Calculated properties

r²SCAN run on SnZrHf4N8 (Amm2), -1.2% [010] uniaxial strain finished: maximum first-shell Sn–neighbour separation r_max = 2.352 Å, mean ε_trans = 0.197 %
BEEF-vdW run on VTiZr2S8 (P-3m1), under 4 GPa finished: atomic volume = 19.4 Å³/atom
r²SCAN run on ordered Zn1.5Cd0.5GaNO2 (P1), +0.75% [100] uniaxial strain finished: me* = 0.16 m₀
MACE-MPA-0 (machine-learned potential) run on AlNbF5 (Immm) finished: lowest zone-center optical phonon frequency (negative if imaginary) = 36.67 cm-1
GGA-PBEsol run on Sc4Te3Se (Cmmm), +1.2% uniaxial strain along [100] finished: electronic DOS in a window of about ±0.2 eV centered on the Fermi energy = 0.603 states/eV per atom, energy relative to the unstrained structure = 0.549 meV/atom, uniaxial stress (+ tensile, − compressive) = 0.720 GPa
GGA-PBEsol run on monoclinic WO3 (P2_1/c), +1% (010) biaxial strain finished: maximum first-shell W–neighbour separation r_max = 2.106 Å, (010) out-of-plane strain = -0.263 %
BEEF-vdW run on ordered In0.5Al1.5S0.5Te2.5 (Cm) finished: ΔHf = -0.45 eV atom⁻¹
GGA-PBEsol run on NiPt6Co2Fe3 (Amm2), under 1.5 GPa finished: lattice constant a = 2.673 Å, cell parameter along the b axis = 5.357 Å, c-axis lattice parameter = 21.93 Å, mass per unit volume = 16.02 g/cm3, average nearest-neighbor distance = 2.618 Å, shortest Ni nearest-neighbour distance = 2.622 Å
r²SCAN run on CaO2 (I4/mmm) finished: lattice constant a = 3.268 Å, c-axis lattice parameter = 6.735 Å, mass per unit volume = 3.327 g/cm3, average nearest-neighbor distance = 1.806 Å, minimum distance from Ca to any other atom = 2.429 Å; vs measured: a = 3.54, c = 5.91 Å (C11), density 3.23 g/cm³
r2SCAN+rVV10 run on AlB2N3 (P-3m1) finished: atomic volume = 11.0 Å³/atom
PET-OMat-S (machine-learned potential) run on Co3Fe (P-6m2) finished: ΔHf = 0.04 eV atom⁻¹
GGA-PBEsol run on MnCs2F2Cl4 (I4/mmm) finished: lattice constant a = 6.839 Å, c-axis lattice parameter = 10.22 Å, mass per unit volume = 3.478 g/cm3, average nearest-neighbor distance = 2.389 Å
MS0 run on Cd3AlGa2Bi3Te3 (Cm), Cm order with 56% unlike pairs (remark: doubtful: it includes the strain energy of another functional's geometry) finished: ΔHf = -0.20 eV atom⁻¹
PBEsol+DMFT run on Cu3Ir2Ni (Pmmm) finished: calculated band-gap energy = 0.00 eV
rigid-ion Morse (force field) run on ordered Ge0.5Sn0.25Si0.25O2 (Pmmm) finished: atomic volume = 9.7 Å³/atom
GGA-PBEsol run on ordered YSc0.5In0.5N2 (Cmmm) finished: lattice constant a = 6.648 Å, cell parameter along the b axis = 9.471 Å, c-axis lattice parameter = 3.350 Å, mass per unit volume = 6.197 g/cm3, average nearest-neighbor distance = 2.316 Å
SevenNet-0 (machine-learned potential) run on Ba2SrY3Ag3Sn3 (Imm2) (remark: without LO-TO splitting) finished: highest optical phonon frequency at Γ = 120 cm-1
r²SCAN run on Sr2AlNbO6 (Fm-3m), +1.2% uniaxial strain along [111] finished: atomic volume = 11.9 Å³/atom
SevenNet-l3i5 (machine-learned potential) run on Ag2SbGaSe4 (Ama2) finished: ΔHf = -0.25 eV atom⁻¹
N12 run on Ni3Co (P-6m2), +0.5% (0001) biaxial strain (remark: doubtful: the average over energy may be far from the value at the Fermi level itself, and can even change the other way) finished: electronic DOS in a window of about ±0.2 eV centered on the Fermi energy = 1.486 states/eV per atom
WC run on ZrSc4N5 (I4/m), +1% (100) biaxial strain finished: calculated band-gap energy = 0.00 eV
GGA-PBEsol run on Tl2TeO4 (I4/mmm) (remark: without LO-TO splitting) finished: highest optical phonon frequency at Γ = 688 cm-1
PET-OMat-S (machine-learned potential) run on CuTaB (Cmcm), under 8 GPa finished: atomic volume = 11.2 Å³/atom
r²SCAN run on Al6NiTi (C2), -1.6% [100] uniaxial strain finished: electronic DOS in a window of about ±0.4 eV centered on the Fermi energy = 0.376 states/eV per atom, energy relative to the unstrained structure = 2.043 meV/atom, uniaxial stress (+ tensile, − compressive) = -2.841 GPa
r²SCAN run on IrCoRhV (Pmmm), +1.6% (001) biaxial strain (remark: doubtful) finished: energy relative to the unstrained structure = 10.09 meV/atom
r²SCAN run on ordered PbSe0.4Te0.6 (Immm) finished: ΔHf = -0.57 eV atom⁻¹
vdW-DF-C09 run on Sn2AuPdLa (P4/nmm), +1.5% [110] uniaxial strain finished: atomic volume = 23.2 Å³/atom
GGA-PBEsol run on KBaSb (F-43m) finished: lowest zone-center optical phonon frequency (negative if imaginary) = 93.28 cm-1, direction-averaged optical dielectric constant = 6.248, long-wavelength index of refraction (isotropic average) = 2.500, linear birefringence (e-ray index minus o-ray index) = 0.000
GGA-PBEsol run on In4Cu4AgPd3 (P3m1) finished: mass per unit volume = 10.07 g/cm3, average nearest-neighbor distance = 2.646 Å, lattice constant a = 4.430 Å, c-axis lattice parameter = 11.06 Å, mean radius of the first coordination shell around the palladium site = 2.899 Å
r²SCAN run on V2Hf3C3N2 (I4/mmm) finished: lattice constant a = 3.132 Å, c-axis lattice parameter = 22.29 Å, mass per unit volume = 10.66 g/cm3, average nearest-neighbor distance = 2.105 Å
HSE06 run on SiN2 (Pa-3), +1.2% uniaxial strain along [001] (remark: doubtful) finished: directionally averaged hole effective mass (harmonic mean) = 0.666 m₀
PET-MAD-S 1.6 (machine-learned potential) run on Hf2CS MAX phase (P6_3/mmc) finished: bulk modulus K = 166 GPa